First-principles data

Compound & Symmetry & Theory & Reflectivity at 450 nm [%] & Reflectivity at 550 nm [%] & Reflectivity at 633 nm [%] & Reflectivity at 650 nm [%] \\
\hline
Y4GaSn3 & Pmm2 & r2SCAN & 45 & 44 & 41 & 41 \\
Mg$_{3}$In$_{2}$Sn$_{3}$ & C2, #5 & r2SCAN & 81 & 80 & 81 & 81 \\
ScMg$_{2}$Cu & I4/mmm, #139 & r2SCAN & 49 & 55 & 62 & 62 \\
Lu5Pb3 & P63/mcm & r2SCAN & 52 & 54 & 53 & 52 \\
Nb$_{2}$MoB$_{6}$ & P6/mmm, #191 & r2SCAN & 68 & 70 & 69 & 69 \\
Sr$_{2}$HfPd$_{3}$Sb$_{4}$ & P$\bar{4}$m2, #115 & r2SCAN & 38 & 38 & 42 & 43 \\
Co$_{3}$ZnIn$_{2}$ & P4/mmm, #123 & r2SCAN & 46 & 51 & 51 & 51 \\
VW5Cr4 & P4/mmm & r2SCAN & 57 & 57 & 57 & 57 \\
Pd$_{6}$Au$_{2}$Sb & C2/m, #12 & r2SCAN & 57 & 64 & 67 & 67 \\
AcAu$_{3}$Si & I4mm, #107 & r2SCAN & 56 & 65 & 76 & 77 \\
Y$_{5}$PS$_{5}$ & C2/m, #12 & r2SCAN & 18 & 8 & 6 & 8 \\
Ba2Ir3InSn4 & P-4m2 & r2SCAN & 36 & 54 & 60 & 59 \\
Sr$_{2}$CaPd$_{7}$B$_{2}$ & R$\bar{3}$m, #166 & r2SCAN & 48 & 51 & 54 & 54 \\
YAg$_{2}$Zn$_{9}$ & R$\bar{3}$m, #166 & r2SCAN & 67 & 62 & 60 & 60 \\
Sr$_{2}$AuAs & Amm2, #38 & r²SCAN+rVV10 & 40 & 40 & 36 & 36 \\
Cu$_{6}$Se$_{2}$S & C2/m, #12 & r2SCAN & 38 & 42 & 40 & 40 \\